DFT results

Calculations on BaPr2In2O7 (P42/mnm) with r²SCAN yield an average Ba vibrational frequency ω_av of 92 cm⁻¹, an average Pr vibrational frequency ω_av of 141 cm⁻¹, an average In vibrational frequency ω_av of 187 cm⁻¹ and an average O vibrational frequency ω_av of 362 cm⁻¹.

Calculations on NaLiNi(PO4)F (P21/c, no. 14) with r2SCAN+U yield an average Na vibrational frequency ω_av of 175 cm⁻¹, an average Li vibrational frequency ω_av of 393 cm⁻¹, an average Ni vibrational frequency ω_av of 228 cm⁻¹, an average P vibrational frequency ω_av of 647 cm⁻¹, an average O vibrational frequency ω_av of 509 cm⁻¹ and an average F vibrational frequency ω_av of 302 cm⁻¹.

With r²SCAN, we obtain for Ba2CuUO6 (I4/m, no. 87) an average Ba vibrational frequency ω_av of 93 cm⁻¹, an average Cu vibrational frequency ω_av of 199 cm⁻¹, an average U vibrational frequency ω_av of 170 cm⁻¹ and an average O vibrational frequency ω_av of 343 cm⁻¹.

With r²SCAN, we obtain for calcium hydrogen difluoride (Ca(HF2)2) (Fddd, no. 70) an average Ca vibrational frequency ω_av of 214 cm⁻¹, an average H vibrational frequency ω_av of 1267 cm⁻¹ and an average F vibrational frequency ω_av of 283 cm⁻¹.

Calculations on rhombohedral perovskite lanthanum aluminum oxide with r²SCAN yield an average La vibrational frequency ω_av of 137 cm⁻¹, an average Al vibrational frequency ω_av of 429 cm⁻¹ and an average O vibrational frequency ω_av of 435 cm⁻¹.

With r²SCAN, we obtain for BaGe3 (P63/mmc) an average Ba vibrational frequency ω_av of 78 cm⁻¹ and an average Ge vibrational frequency ω_av of 122 cm⁻¹.

Calculations on silver(I) sulfide (Ag2S) (P21212, no. 18) with r2SCAN+rVV10 yield an average Ag vibrational frequency ω_av of 89 cm⁻¹ and an average S vibrational frequency ω_av of 223 cm⁻¹.

Calculations on NdEr3S6 (P21/m) with r²SCAN yield an average Nd vibrational frequency ω_av of 111 cm⁻¹, an average Er vibrational frequency ω_av of 106 cm⁻¹ and an average S vibrational frequency ω_av of 238 cm⁻¹.

Calculations on bismuth scandium oxide (BiScO3) (Pnma, no. 62) with r²SCAN yield an average Bi vibrational frequency ω_av of 95 cm⁻¹, an average Sc vibrational frequency ω_av of 274 cm⁻¹ and an average O vibrational frequency ω_av of 359 cm⁻¹.

With r²SCAN, we obtain for manganese(II) hexacyanoosmate(II) (Mn2Os(CN)6) (P-31m, no. 162) an average Mn vibrational frequency ω_av of 160 cm⁻¹, an average Os vibrational frequency ω_av of 169 cm⁻¹, an average C vibrational frequency ω_av of 749 cm⁻¹ and an average N vibrational frequency ω_av of 557 cm⁻¹.

With r²SCAN, we obtain for L12 MnZn3 (Pm-3m, no. 221) an average Mn vibrational frequency ω_av of 183 cm⁻¹ and an average Zn vibrational frequency ω_av of 146 cm⁻¹.

With r2SCAN+rVV10, we obtain for Sr4SnTe5 (I4, no. 79) an average Sr vibrational frequency ω_av of 107 cm⁻¹, an average Sn vibrational frequency ω_av of 72 cm⁻¹ and an average Te vibrational frequency ω_av of 88 cm⁻¹.

Calculations on Cs2VF6 (Immm, no. 71) with r2SCAN+U yield an average Cs vibrational frequency ω_av of 58 cm⁻¹, an average V vibrational frequency ω_av of 362 cm⁻¹ and an average F vibrational frequency ω_av of 267 cm⁻¹.

With r²SCAN, we obtain for Mn3TiS6 (R3, no. 146) an average phonon frequency of 200 cm⁻¹, a Debye temp. (from avg. phonon frequency) of 384 K, a width of the widest forbidden frequency range between phonon bands of 0 cm⁻¹, a zero-point energy (ZPE) of 37.3 meV per atom and a specific heat c_v at 298 K of 0.565 J/(g K).

With r²SCAN, we obtain for YScO2Se (P21/m) an average Y vibrational frequency ω_av of 183 cm⁻¹, an average Sc vibrational frequency ω_av of 267 cm⁻¹, an average O vibrational frequency ω_av of 442 cm⁻¹ and an average Se vibrational frequency ω_av of 126 cm⁻¹.

Calculations on CrTiAsO6 (P-31c, no. 163) with r2SCAN+U yield an average Cr vibrational frequency ω_av of 279 cm⁻¹, an average Ti vibrational frequency ω_av of 316 cm⁻¹, an average As vibrational frequency ω_av of 301 cm⁻¹ and an average O vibrational frequency ω_av of 497 cm⁻¹.

With r²SCAN, we obtain for La(CN2)Br (P21/m, no. 11) an average La vibrational frequency ω_av of 115 cm⁻¹, an average C vibrational frequency ω_av of 856 cm⁻¹, an average N vibrational frequency ω_av of 562 cm⁻¹ and an average Br vibrational frequency ω_av of 117 cm⁻¹.

Calculations on CuAl2-type Ta2Ni with r²SCAN yield an average Ta vibrational frequency ω_av of 123 cm⁻¹ and an average Ni vibrational frequency ω_av of 238 cm⁻¹.

With r2SCAN+U, we obtain for cotunnite-type MnF2 (Pnma) an average Mn vibrational frequency ω_av of 183 cm⁻¹ and an average F vibrational frequency ω_av of 277 cm⁻¹.

Calculations on YF3 (P-3c1) with r²SCAN yield an average Y vibrational frequency ω_av of 184 cm⁻¹ and an average F vibrational frequency ω_av of 303 cm⁻¹.

With r²SCAN, we obtain for BiMgIrO6 (P-31c) an average Bi vibrational frequency ω_av of 126 cm⁻¹, an average Mg vibrational frequency ω_av of 245 cm⁻¹, an average Ir vibrational frequency ω_av of 207 cm⁻¹ and an average O vibrational frequency ω_av of 437 cm⁻¹.

Calculations on LuNb6Cl18 (R-3) with r2SCAN+rVV10 yield an average Lu vibrational frequency ω_av of 104 cm⁻¹, an average Nb vibrational frequency ω_av of 209 cm⁻¹ and an average Cl vibrational frequency ω_av of 204 cm⁻¹.

With r²SCAN, we obtain for Li2(BH4)(NH2) (R-3, no. 148) an average Li vibrational frequency ω_av of 342 cm⁻¹, an average B vibrational frequency ω_av of 575 cm⁻¹, an average N vibrational frequency ω_av of 448 cm⁻¹ and an average H vibrational frequency ω_av of 1408 cm⁻¹.

Calculations on dicalcium ruthenate (Ca2RuO4) (Pbca, no. 61) with r²SCAN yield an average Ca vibrational frequency ω_av of 223 cm⁻¹, an average Ru vibrational frequency ω_av of 244 cm⁻¹ and an average O vibrational frequency ω_av of 409 cm⁻¹.